Formula; Symmetry; Case; Theory; DOS within ~0.4 eV of EF [states/eV per atom]
C15 LaRu2; Fd-3m; Cu substituting for Ru, 1 in 16; GGA-PBE; 1.288